Simulation summary

DFT (r2SCAN) gives a neutral vacant Pb site (site 1 of 2) in Pb2AlNaO6 in R3 (40 atoms per supercell) a total magnetic moment per cell of 4 μB and a largest on-site spin moment of 0.631 μB.